{"formula": "V2W3Cr4", "sg": "P-3m1", "xc": "DFT (r2SCAN)", "average Bader volume of V [Å3]": 10.3, "average Bader volume of W [Å3]": 17.8, "average Bader volume of Cr [Å3]": 11.8}
{"formula": "Co3Ni2", "sg": "R-3m", "xc": "DFT (r2SCAN)", "interband contribution to ε_2 at 3 eV": 16, "interband contribution to ε_2 at 5 eV": 4.1}
{"formula": "Ni4Pt4Cu", "sg": "I4/mmm", "xc": "DFT (r2SCAN)", "plasma energy ħω_p [eV]": 5.30, "square root of the mean-square Fermi velocity [×10⁵ m/s]": 3.93, "product of resistivity and mean free path [×10⁻¹⁶ Ω m²]": 8.94, "minimum plasma frequency [eV]": 5.04, "largest principal plasma frequency [eV]": 5.43, "resistivity × MFP along the best axis [×10⁻¹⁶ Ω m²]": 8.84}
{"formula": "Ca3Au", "sg": "Cmcm", "xc": "DFT (r2SCAN)", "5d orbital population per Au atom (occupied states)": 9.9, "E_F-referenced center of mass of the occupied Au 5d partial DOS [eV]": -4.86}
{"formula": "Pd5Bi2", "sg": "C2/m", "xc": "DFT (r2SCAN)", "C11 [GPa]": 165, "C12 [GPa]": 97.5, "C13 [GPa]": 105, "C22 [GPa]": 159, "C23 [GPa]": 109, "C33 [GPa]": 183}
{"formula": "Ac2MgCoO6", "sg": "Fm-3m", "xc": "r2SCAN+U", "maximum spin moment within an atomic sphere [μB]": 0.98}
{"formula": "PtIr5S8", "sg": "F-43m", "xc": "DFT (r2SCAN)", "ε′(633 nm)": 10, "imaginary part of the dielectric function at 633 nm": 8.6}
{"formula": "Au2Cl13", "sg": "P-1", "xc": "hybrid DFT (HSE06)", "calculated band gap [eV]": 0.09}
{"formula": "BaAuBi", "sg": "P-6m2", "xc": "r2SCAN+rVV10", "modulus of rigidity [GPa]": 23.3, "Young's modulus [GPa]": 59.9, "Poisson's ratio ν": 0.29, "density ρ [g/cm3]": 9.23, "bulk modulus B [GPa]": 44.3, "A^U": 0.51}
{"formula": "CrCo2Ir", "sg": "Amm2", "xc": "DFT (r2SCAN)", "formation energy per atom [eV atom⁻¹]": -0.03}
{"formula": "HfNi7As2", "sg": "I4/mmm", "xc": "DFT (r2SCAN)", "average Bader volume of Hf [Å3]": 12.1, "average Bader volume of Ni [Å3]": 12.4, "average Bader volume of As [Å3]": 15.6}
{"formula": "Y2RhPt3Ge4", "sg": "P-4m2", "xc": "DFT (r2SCAN)", "NN Pt–Ge separation [Å]": 2.43, "NN Rh–Ge separation [Å]": 2.50, "NN Y–Ge separation [Å]": 3.15}
{"formula": "La2ZrCo9", "sg": "R-3m", "xc": "DFT (r2SCAN)", "J_s [T]": 0.75, "electron spin polarisation at ε_F [%]": -51}
{"formula": "RaGdAuSe3", "sg": "Cmcm", "xc": "r2SCAN+rVV10", "magnitude of the Gd spin magnetic moment with spin-orbit coupling [μB]": 6.95}
{"formula": "LuPtGa", "sg": "Pnma", "xc": "DFT (r2SCAN)", "maximum ρλ over the transport axes [×10⁻¹⁶ Ω m²]": 22.9}
{"formula": "Mo4Al", "sg": "I4/m", "xc": "DFT (r2SCAN)", "remark": "metallic, and in good metals electrons carry most of the heat", "electronic contribution to the thermal conductivity at room temperature (Wiedemann–Franz law) [W/m-K]": 25, "Pugh ratio (K/G)": 2.04, "longitudinal wave velocity [km/s]": 6.60, "speed of sound (transverse waves) [km/s]": 3.59, "mean acoustic wave velocity [km/s]": 4.01, "Debye characteristic temperature [K]": 479, "minimum lattice thermal conductivity [W/m-K]": 1.2}